{"formula": "In6AlP6Sb", "sg": "R3m", "case": "V_P⁰ center (site 3 of 6), supercell of 42 atoms", "xc": "HSE06", "calculated gap between the highest occupied and lowest unoccupied levels [eV]": 0.000}
{"formula": "ZrHfTa3Co", "sg": "I4/mmm", "xc": "HSE06", "remark": "doubtful: it includes the strain energy of another functional's geometry", "mixing energy relative to ZrHf4Co and ZrTa4Co in the P4/mmm structure [meV atom⁻¹]": 3.277}
{"formula": "TaIrCu4", "sg": "F-43m", "case": "Li_Cu center, 1 out of 16", "xc": "r2SCAN", "a-axis length [Å]": 6.701, "average bond length at the dopant site (6 nearest neighbors) [Å]": 2.319, "volume change per atom [%]": -0.481}
{"formula": "Ti6MoCo5", "sg": "Immm", "case": "Hf_Ti center (8-fold site), 1 out of 12", "xc": "PBEsol", "DOS within ~0.4 eV of E_F [states/eV per atom]": 0.891, "near-E_F spin polarization [%]": 11.32, "total magnetic moment per cell [μ_B]": 4.017, "highest spin moment of any atom [μ_B]": 0.618}
{"formula": "Ga3Al4P6As", "sg": "Cm", "case": "Si_Ga center (site 1 of 3), 1 out of 9", "xc": "r2SCAN", "calculated width of the largest electronic gap close to E_F [eV]": 1.750, "calculated gap between the highest occupied and lowest unoccupied levels [eV]": 0.000}
{"formula": "La2Rh2Pd", "sg": "P4/mbm", "xc": "EV93", "DOS within ~0.2 eV of E_F [states/eV per atom]": 0.471}
{"formula": "In3Te4", "sg": "R-3m", "case": "Gd_In center (site 1 of 2), 1 out of 12", "xc": "SevenNet-0 (machine-learned potential)", "remark": "doubtful: it includes the strain energy of another functional's geometry", "ΔE_sub [eV]": -2.60}
{"formula": "GaAl3As2Sb2", "sg": "Cm", "xc": "PBEsol", "CBM effective mass [mₑ]": 0.09}
{"formula": "AgCu2PS4", "sg": "Pmn21", "case": "Mo_P center, 1 out of 4", "xc": "r2SCAN", "total magnetic moment per cell [μ_B]": 1, "highest spin moment of any atom [μ_B]": 0.646}
{"formula": "TiMo11", "sg": "Cmmm", "xc": "MACE-MPA-0 (machine-learned potential)", "Hill shear modulus [GPa]": 106.0, "VRH Young's modulus [GPa]": 283.8, "Poisson's ratio ν_H in the Hill approximation": 0.339, "aggregate compressional wave velocity V_P [km s⁻¹]": 6.691, "speed of sound (shear waves, polycrystal) [km s⁻¹]": 3.301, "Debye temperature (elastic) [K]": 440.6}
{"formula": "Hf3SiO8", "sg": "P-43m", "case": "V_O⁰ center (4-fold site), supercell of 48 atoms", "xc": "r2SCAN", "calculated width of the largest electronic gap close to E_F [eV]": 2.797, "calculated gap between the highest occupied and lowest unoccupied levels [eV]": 2.797}
{"formula": "L12 PtCu3", "case": "Na_Pt center, with 25% sodium", "xc": "PBEsol", "DOS within ~0.4 eV of E_F [states/eV per atom]": 0.353}
{"formula": "KTlSe2", "sg": "I4/mcm", "xc": "PBEsol", "Hill shear modulus [GPa]": 11.76, "VRH Young's modulus [GPa]": 29.85, "stiffness matrix element C11 [GPa]": 37.99, "stiffness matrix element C12 [GPa]": 12.22, "stiffness matrix element C13 [GPa]": 8.28, "stiffness matrix element C33 [GPa]": 63.70}
{"formula": "L12 PtNi3", "sg": "Pm-3m", "case": "Ga_Pt center, 1 out of 8", "xc": "r2SCAN", "ΔE_sub [eV]": -0.60}
{"formula": "Au3In", "sg": "Pmmn", "case": "(001) surface, 5.1 Å film", "xc": "r2SCAN", "mean nearest-neighbor separation [Å]": 2.796, "height difference between the highest and lowest nuclei in the film [Å]": 2.817, "separation of the closest pair of atoms [Å]": 2.789}
{"formula": "Co4Ni5", "sg": "I4/mmm", "case": "(001) surface, 3.5 Å film", "xc": "HSE06", "remark": "doubtful: the run may have ended in a false, metastable or unconverged electronic or spin state", "DOS within ~0.2 eV of E_F [states/eV per atom]": 0.259, "near-E_F spin polarization [%]": 27.04, "highest spin moment of any atom [μ_B]": 2.263}